According to r2SCAN, tetragonal PdS has a ΔEf of -0.47 eV atom⁻¹. In the lab, it shows a formation enthalpy of -75 kJ/mol.